| crystal | symmetry | functional | remark | enthalpy of formation [eV/atom] | observed |
|---|---|---|---|---|---|
| AgAu₃In₄O₈ | Imm2, No. 44 | r²SCAN | - | -1.22 | - |
| Sc₂Pt₂Ge₃ | Cmcm, No. 63 | PET-OMat-S (machine-learned potential) | - | -0.76 | - |
| MgPbSe₂ | P4/mmm, No. 123 | r²SCAN | - | -0.93 | - |
| CuGaTe₂ | I4/mcm, No. 140 | vdW-DF-cx | - | 0.18 | CuGaTe2 (I-42d): formation enthalpy = -168.2 kJ/mol |
| SrLa₂Zn₃Ag₃ | P-62m, No. 189 | WC | doubtful: it includes the strain energy of another functional's geometry | -0.25 | - |
| SnHg₃S₄ | P-43m, No. 215 | r²SCAN | - | -0.19 | - |
| Ir₃Ag₄Cu | P2/m, No. 10 | rSCAN | doubtful: it includes the strain energy of another functional's geometry | 0.42 | - |
| ScNiNS | P4/mmm, No. 123 | mBEEF | - | -0.90 | - |